Relaxed structures from a DFT study of Nb on Zr's site next to interstitial F in ZrO2 (P21/c)

They can include metastable forms, forms that only their symmetry keeps from distorting, and reference structures, such as a clean host or a free molecule. Many lattices were held, and may come from another functional. Learned potentials proposed many of the starting structures, and made any amorphous part.

A supercell with the defect (1 F, 1 Nb, 96 O and 47 Zr atoms, charge +1, net moment 1 μB), relaxed in HSE06:
145
Lattice="-4.2917 -10.4497 -5.2508 4.2917 -10.4497 5.2508 -11.1685 5.2249 5.2802" pbc="T T T"
Zr -3.413 -10.212 -3.749
O -4.995 -9.014 -2.815
O -4.503 -11.775 -2.5
O -4.531 -6.582 -2.51
O -2.622 -14.797 -1.818
O -7.788 -9.6 -1.816
O -2.665 -9.559 -1.847
O -2.651 -4.38 -1.814
Zr -6.078 -10.681 -1.513
Zr -6.053 -5.42 -1.483
Zr -3.823 -13.278 -1.099
Zr -8.959 -8.07 -1.102
Zr -3.812 -8.056 -1.084
O -7.247 -12.172 -0.79
O -2.116 -12.17 -0.797
O -2.101 -6.953 -0.775
O -12.418 -6.942 -0.77
O -7.241 -6.946 -0.807
O -2.085 -17.393 -0.675
O -0.3 -19.597 -0.127
O -5.382 -14.412 -0.108
O -0.218 -14.418 -0.126
O -10.532 -9.177 -0.105
O -5.368 -9.188 -0.135
O -0.228 -9.187 -0.136
O -10.539 -3.953 -0.111
O -5.374 -3.96 -0.109
O -0.213 -3.976 -0.114
O -4.925 -11.727 0.139
O -10.079 -6.497 0.131
O -4.919 -6.495 0.137
O -3.054 -13.959 0.797
O -8.194 -8.738 0.793
O -3.038 -8.744 0.801
O -13.373 -3.518 0.801
O -8.2 -3.524 0.788
O -3.058 -3.489 0.812
O -3.035 -18.913 1.043
Zr -6.497 -12.834 1.117
Zr -1.349 -12.849 1.104
Zr -11.649 -7.614 1.114
Zr -6.493 -7.616 1.112
Zr -1.336 -7.624 1.12
Zr -11.655 -2.39 1.112
Zr -6.502 -2.384 1.118
Zr -1.324 -2.411 1.093
Nb -1.372 -17.988 1.167
Zr 0.853 -10.251 1.445
Zr -4.266 -15.433 1.529
Zr 0.915 -15.446 1.533
Zr -9.397 -10.219 1.542
Zr -4.24 -10.234 1.541
Zr -9.403 -5.004 1.533
Zr -4.244 -4.999 1.542
Zr 0.918 -5.014 1.53
Zr -4.199 0.22 1.491
O -2.437 -16.517 1.801
O -2.522 -11.348 1.85
O -12.861 -6.113 1.845
O -7.693 -6.132 1.849
O -2.521 -6.119 1.841
O -2.506 -0.875 1.802
O -7.694 -11.346 1.852
O -7.703 -0.905 1.861
O -5.804 -14.329 2.508
O -0.653 -14.323 2.513
O -10.973 -9.113 2.527
O -5.801 -9.104 2.51
O -0.609 -9.142 2.534
O -10.976 -3.88 2.515
O -5.81 -3.876 2.515
O -0.646 -3.886 2.508
O -5.802 1.341 2.515
O -5.338 -17.012 2.749
O -0.184 -11.789 2.739
O -5.34 -1.326 2.748
O -10.518 -11.787 2.8
O -5.362 -11.788 2.766
O -10.526 -6.569 2.759
O -5.36 -6.562 2.769
O -0.201 -6.598 2.781
O -10.519 -1.34 2.773
O 1.958 -9.094 2.962
O -8.619 -14.769 3.441
O -3.477 -14.79 3.412
O -8.627 -9.531 3.426
O -3.462 -9.544 3.43
O -8.634 -4.313 3.416
O -3.479 -4.328 3.427
O -8.634 0.905 3.433
Zr -6.922 -15.902 3.746
Zr -6.928 -10.669 3.746
Zr -1.755 -10.668 3.745
Zr -12.104 -5.452 3.72
Zr -6.928 -5.441 3.744
Zr -1.777 -5.448 3.737
Zr -6.916 -0.213 3.735
Zr -12.077 -10.664 3.762
Zr -12.081 -0.229 3.763
Zr -9.829 -2.821 4.149
Zr -9.839 -13.3 4.172
Zr -4.674 -13.281 4.165
Zr 0.493 -13.281 4.152
Zr -9.833 -8.057 4.166
Zr -4.674 -8.058 4.17
Zr 0.476 -8.022 4.217
Zr -4.681 -2.831 4.155
Zr -9.836 2.389 4.175
O 2.297 -12.317 4.392
O -2.976 -12.159 4.467
O -8.149 -12.144 4.489
O -8.145 -6.91 4.506
O -2.963 -6.931 4.483
O -8.126 -1.703 4.495
F 1.158 -10.125 4.617
O -6.248 -9.173 5.147
O -6.237 -3.952 5.136
O -1.093 -9.129 5.171
O -5.8 -11.72 5.393
O -0.675 -11.738 5.388
O -10.964 -6.508 5.371
O -5.8 -6.494 5.406
O -0.607 -6.493 5.376
O -10.94 -1.289 5.418
O -5.79 -1.271 5.399
O -10.941 3.98 5.398
O -11.003 -11.751 5.469
O -9.023 -3.566 6.019
O -3.906 -3.508 6.048
O -9.069 -8.734 6.072
O -3.913 -8.734 6.062
O -9.065 1.705 6.072
Zr -7.369 -7.602 6.387
Zr -2.199 -7.627 6.378
Zr -7.34 -2.392 6.379
Zr -5.114 -10.22 6.796
Zr -5.091 -5 6.789
O -8.562 -11.358 7.121
O -3.395 -6.125 7.113
O -8.564 -0.933 7.149
O -8.61 -6.128 7.154
O -6.681 -9.101 7.78
O -6.624 -3.885 7.766
O -6.258 -6.548 8.041
Zr -7.812 -5.455 9
